Q: What does DFT-r2SCAN give for Si(110)/NiSi2(110) heterointerface with B atoms occupying Si sites (0.8×10¹⁴ per cm²) (remark: a nearly equal site gives another shift; an idealized interface; this method failed its lab check)?
A: The n-SBH shift relative to the undoped interface is 0.20 eV.

Q: What does DFT-r2SCAN give for Bi_Ge at the NiGe(101)/Ge(111) interface (0.9×10¹⁴ per cm²) (remark: an idealized interface; this method failed its lab check)?
A: The n-SBH shift relative to the undoped interface is 0.02 eV.

Task: estimate the DFT-HSE06 result for Ti in place of Ni at the interface of NiSi(100) on Si(111) (1.3×10¹⁴ per cm²) (remark: another sort of site lies lower; an idealized interface; the same calculation in r2SCAN failed its lab check).
Answer: n-SBH shift relative to the undoped interface 0.01 eV

Q: What does DFT-r2SCAN give for Sn_Si at the WSi2(110)/Si(111) interface (0.49×10¹⁴ per cm²) (remark: an idealized interface; this method failed its lab check)?
A: The n-SBH shift relative to the undoped interface is -0.03 eV.

Task: estimate the DFT-r2SCAN result for S in place of Si at the interface of C49-TiSi2(010) on Si(001) (1.69×10¹⁴ per cm²) (remark: a nearly equal site gives another shift; an idealized interface; this method failed its lab check).
Answer: n-SBH shift relative to the undoped interface -0.04 eV

Task: estimate the DFT-r2SCAN result for molybdenum substitution for cobalt at the seven-fold CoSi2(001)/Si(001) interface (0.84×10¹⁴ per cm²) (remark: another sort of site lies lower; an idealized interface; this method failed its lab check).
Answer: n-SBH shift relative to the undoped interface -0.05 eV

Q: What does DFT-r2SCAN give for As_Si at the PtSi(110)/Si(111) interface (1.3×10¹⁴ per cm²) (remark: a nearly equal site gives another shift; the Fermi level reaches a band edge; an idealized interface; this method failed its lab check)?
A: The n-SBH shift relative to the undoped interface is -0.36 eV.

Task: estimate the DFT-r2SCAN result for substitutional Pt on the Ti site at the TiSi(001)/Si(111) interface (1.95×10¹⁴ per cm²) (remark: another sort of site lies lower; an idealized interface; this method failed its lab check).
Answer: n-SBH shift relative to the undoped interface 0.39 eV